Simulation summary

a free-standing (001) film of 6 cation layers cut from polar orthorhombic (Pca21) ZrO2, polar axis c, 1×2 cell, with 2 × (OH⁻ added on the positive face and H⁺ added on the negative face), doped with 2 Y for Zr and 1 O vacancy per 53 Å² cell, dopants in the outermost cation layer at the polarization's positive face by r2SCAN+rVV10 (remark: not checked against measurements; includes a lasting rearrangement of the host) -> solution energy (taking up bixbyite Y2O3 and giving off monoclinic ZrO2) -0.222 eV per Y
vacuum-separated Hf0.5Zr0.5O2 (001) slab containing 6 cation layers and constructed from the monoclinic structure (space group P21/c), planes alternating Hf and Zr, 2×1 in-plane supercell, unpassivated, 2 Y substituting Hf plus 1 O vacancy per 53 Å² surface cell, dopants in the top cation layer at the lower-vacuum-level face of the undoped film by one-shot HSE06 on r2SCAN+rVV10 orbitals and geometries (remark: not checked against measurements) -> solution energy (taking up bixbyite Y2O3 and giving off monoclinic HfO2) -0.089 eV per Y